Calculated properties

| Crystal | Symmetry | System | Functional | Remark | Result | experiment |
|---|---|---|---|---|---|---|
| Y<sub>2</sub>Mg | I4/mmm | +1.5% biaxial strain in the (100) plane | r2SCAN meta-GGA | - | mean atomic volume 30.2 Å^3/atom | - |
| Ta₂CrFe | #225 | - | MACE-MPA-0 (machine-learned potential) | - | mean atomic volume 14.5 Å^3/atom | - |
| Ta3CrW2C3 | P3m1 | - | BEEF-vdW | - | calculated band gap 0.00 eV | - |
| Al<sub>2</sub>Hg<sub>4</sub>Y<sub>3</sub> | C2/m | on the lattice of Y3Zn4Al2 | HSE06 hybrid DFT | - | calculated band gap 0.00 eV | - |
| Ge2Sb2Se5 | P-3m1 | +0.5% uniaxial strain along [1-100] | rev-vdW-DF2 | - | strain-induced change in total energy 0.134 meV atom⁻¹; tension-positive uniaxial stress 0.301 GPa | - |
| AlMo<sub>2</sub>Ti<sub>3</sub> | P4/mmm | at 4 GPa | r2SCAN meta-GGA | - | a-axis lattice constant 3.205 Å; lattice constant c 9.113 Å; density 6.429 g/cc; average nearest-neighbor distance 2.688 Å; min. Al–1NN distance 2.783 Å; longest center-to-vertex distance in the Al coordination polyhedron 3.205 Å | - |
| Sn<sub>2</sub>LiCl<sub>5</sub> | P1 | +3% biaxial strain in the (001) plane, other dimensions held | HSE12 | - | calculated band gap 3.67 eV | - |
| CO2 | Pa-3 | at 2 GPa | HSE06+D3 | - | a-axis lattice constant 5.390 Å; density 1.867 g/cc; average nearest-neighbor distance 1.160 Å; min. O–1NN distance 1.160 Å; longest center-to-vertex distance in the O coordination polyhedron 1.160 Å; relative change in volume ΔV/V<sub>0</sub> -14.62 % | CO2 (cubic, Pa-3) at ambient pressure: a = 5.641 Å; CO2 (solid, Pa-3) at ambient pressure: density = 1.562 g/cm³ (194.65 K, dry ice) |
| YCaPTe | R3m | - | SG4 | without LO-TO splitting | maximum zone-center phonon frequency (no LO-TO splitting) 254 cm^-1 | - |
| EuCo4P3 | P4/mmm | - | DFT (PBEsol) | - | magnetic moment 0.86 Bohr magnetons per atom | - |
| InCu<sub>6</sub>O<sub>8</sub> | Fm-3m | - | WC | doubtful: it includes the strain energy of another functional's geometry | formation energy from the elements -0.74 eV/atom | - |
| RhW<sub>5</sub> | P4/mmm | - | PBEsol+DMFT | - | largest long-lived d-shell local moment in the paramagnetic state 0.192 Bohr magnetons; largest unscreened (instantaneous) d-shell local moment 1.282 Bohr magnetons; quasiparticle mass enhancement 1/Z 1.082 | - |
| W<sub>4</sub>Se<sub>5</sub>Te<sub>3</sub> | P3m1 | -1% biaxial strain in the (0001) plane | rev-vdW-DF2 | - | mean atomic volume 22.1 Å^3/atom | - |
| SnNiBaGe<sub>2</sub> | I4mm | - | PBEsol+SOC | - | D(E) averaged from about 0.2 eV below to about 0.2 eV above E<sub>F</sub> 0.381 states/eV per atom | - |
| Sn<sub>6</sub>Cu<sub>3</sub>Ag<sub>2</sub>Ni | P3m1 | - | DFT-LDA | - | D(E) averaged from about 0.4 eV below to about 0.4 eV above E<sub>F</sub> 0.390 states/eV per atom | - |
| Cu3RuF7 | Cm | - | DFT (PBEsol) | - | D(E) averaged from about 0.4 eV below to about 0.4 eV above E<sub>F</sub> 0.677 states/eV per atom; spin polarisation near the Fermi level -65.65 %; Voigt–Reuss–Hill shear modulus 13.40 GPa; VRH-averaged elastic modulus E 37.04 GPa; maximum site-projected spin moment 0.659 Bohr magnetons; Poisson's ratio from the Hill-averaged bulk and shear moduli 0.382 | - |